Calculated properties

r2SCAN+rVV10 on rescaled r2SCAN geometries predicts that the oxygen interstitial (O_i) in Ti2N in P42/mnm (in equilibrium with H2O and H2 at 1 bar each, compound phases excluded) (remark: not checked against measurements; beyond the dilute limit, so only a formal value) has a log₁₀ c_eq (dissolved O atoms per host atom, T = 100 °C) of 27.0, a log₁₀ c_eq (dissolved O atoms per host atom, T = 400 °C) of 14.0 and a log₁₀ c_eq (dissolved O atoms per host atom, T = 800 °C) of 8.1. HSE06 ΔSCF gives a Ga atom (bonded to 4 As at 2.49 to 2.83 Å; 2.5 Å from the defect's centre; 2.5 Å into the In0.5Ga0.5As from the interface) at an As dangling bond (backed by one As, one Ga and one In) (charge -1; 1.0 Å into the In0.5Ga0.5As from the interface) in a stack of Al2O3 on In0.5Ga0.5As(001) (As-term.) (remark: atoms' shifts narrowly missed their lab check; one small model of the interface; the alloy is an ordered stand-in) a Ga 2p CLS vs. the mean BE in the defect-free In0.5Ga0.5As interior of -0.15 eV. r2SCAN+rVV10 gives Y_Hf–V_O complex at the 180° (010) domain wall in orthorhombic Pca2_1 Hf0.5Zr0.5O2 (tetragonal pattern maintained, in-register polar layers, cation planes alternating along the c axis, defect charge +1, sites (0, 0, 0) and (-0.25, -0.25, 0.25) in nonpolar parent coordinates, O site with CN = 3, DW area per defect 53 Å², DW motion keeping each O in its cation tetrahedron) (remark: not checked against measurements; the wall slides freely from some places; only estimated from the clean wall's barrier; uncorrected for its images' field, which can attract the wall) a ΔE_barrier for the DW to pass the defect, overall, easier direction of 1.352 eV and an E_a for domain-wall motion past the defect (overall, hard direction) of 1.419 eV. RPBE predicts that Mn at the Rh(111)/TaN(0001) coincidence interface with Ta-terminated WC-type TaN (1.00 nm² of interface per solute atom, surface cell ratio 16:13, relative rotation 13.9°, residual TaN strain 1.5% / 1.5%) (remark: not checked against measurements; an idealized interface, with no sites tried inside the TaN) has a segregation energy at the preferred site with respect to the substitutional position in bulk Rh (negative = exothermic) of 0.00 eV. binary-encounter-Bethe (BEB) theory on Hartree-Fock orbitals with an ωB97M-V threshold gives gaseous PdH2 (name: palladium dihydride) (remark: not checked against measurements; Hartree-Fock's electronic state may differ from DFT's; a species has a lower, rearranged form) a total electron-impact ionization cross section Q_ion(10 eV) of 0.0690 Å², a total electron-impact ionization cross section Q_ion(12 eV) of 0.324 Å², a total electron-impact ionization cross section Q_ion(15 eV) of 1.03 Å², a total electron-impact ionization cross section Q_ion(20 eV) of 2.42 Å², a total electron-impact ionization cross section Q_ion(30 eV) of 4.22 Å² and a total electron-impact ionization cross section Q_ion(50 eV) of 5.60 Å². DFT-r2SCAN predicts that the 12 non-hydroxyl O atoms (those within 4 Å of the defect) at interstitial H (charge +1; as a hydroxyl; nearest metals Ga at 2.3 Å, In at 2.5 Å, Ga at 2.5 Å, Zn at 2.6 Å and Ga at 2.7 Å) in a-InGaZnO4 (cooling rate 270 K/ps) (remark: not checked against measurements; a learned potential made the glass; without the cell's charged background, about 0.2 eV higher per unit of positive charge) has an average defect-induced change in the initial-state O 1s binding energy of the same atoms of 0.18 eV. r2SCAN-D4//ωB97X-D3(BJ) predicts that gaseous InHF (name: fluorohydridoindium) (remark: not checked against measurements) has an ionization energy without geometry relaxation of 8.85 eV, an adiabatic ionization energy of 7.80 eV, a vertical electron affinity of 1.50 eV, an EA_adiab of 1.87 eV and a first VDE of the corresponding monoanion of 2.06 eV. DFT-HSE06 gives the hydrogen–phosphorus complex (H_i–P_N) in GaN (charge 0, spin 1/2, about Cs symmetry, nucleus: H with 1 P at 1.69 Å, part of the defect and with the most spin) (remark: this charge is never the stable one) a ¹H isotropic hyperfine coupling constant of 700 MHz, a ¹H anisotropic hyperfine constant b (A∥ = a + 2b) of 1.97 MHz, a Voronoi spin population of the atom of 0.360 electrons, an atomic s spin population ρ_s (PAW sphere) of 0.180 electrons and a p contribution to the site's PAW-sphere spin magnetisation of 0.001 electrons.